double perovskite strontium copper tungstate, +3% [100] uniaxial strain, lateral dimensions fixed
functional: DFT (PBE)
remark: doubtful
near-Fermi-level density of states (DOS, window half-width ≈ 0.2 eV): 0.121 states/eV per atom
spin polarization around the Fermi energy: -72.40 %

In4Au (space group C2/m), +2% (100) biaxial strain
functional: DFT (PBE)
near-Fermi-level density of states (DOS, window half-width ≈ 0.2 eV): 0.417 states/eV per atom

Mg2SrN2 (space group P4mm)
functional: AM05
electron effective mass m*: 0.21 m₀

GeC5 (space group P3m1), +2.4% (0001) biaxial strain
functional: DFT (PBEsol)
electron effective mass m*: 0.44 m₀

CuNi2Ru (space group Cmmm)
functional: MACE-MPA-0 (machine-learned potential)
cell volume per atom: 12.1 Å³ per atom

CoRhMn2Ge2 (space group P-6m2)
functional: DFT (r2SCAN)
net spin moment: 1.35 μ_B/atom

Al2NiRu (space group P4/mmm), -1% (001) biaxial strain
functional: PET-OMat-S (machine-learned potential)
remark: without LO-TO splitting
ω_max(Γ): 374 cm⁻¹

Ti3C2 MXene (space group P6_3/mmc), pressure: 2 GPa
functional: DFT (PBEsol)
a: 3.030 Å
c lattice constant: 14.90 Å
volumetric mass density: 4.701 g/cm^3
average nearest-neighbor distance: 2.070 Å
shortest C–neighbor distance in the first coordination shell: 2.046 Å
d_max from C to its first coordination shell: 2.167 Å

Nb2Hf3N5 (space group R-3m), pressure: 6 GPa
functional: DFT (PBEsol)
near-Fermi-level density of states (DOS, window half-width ≈ 0.2 eV): 0.339 states/eV per atom

In2SrP2 (space group P6_3/mmc), ε_[0001] = +3%, uniaxial
functional: DFT (PBEsol)
average lateral strain: -0.616 %

Fe6LuGe3Si3 (space group P-6m2)
functional: DFT (PBEsol)
a: 4.936 Å
c lattice constant: 7.805 Å
volumetric mass density: 8.188 g/cm^3
average nearest-neighbor distance: 2.426 Å
shortest Lu–neighbor distance in the first coordination shell: 2.690 Å
d_max from Lu to its first coordination shell: 3.129 Å

silver copper selenide (space group Cmcm), applied [001]–[100] shear of +5.4%
functional: MACE-MPA-0+D3(BJ) (machine-learned potential)
lowest optical-branch frequency at the BZ center (negative for an imaginary mode): 35.67 cm⁻¹